LiLaO2 [P21/c]
functional: a fit to the RPA's screening (on r²SCAN's bands)
inverse range of the screening: 1.39 Å⁻¹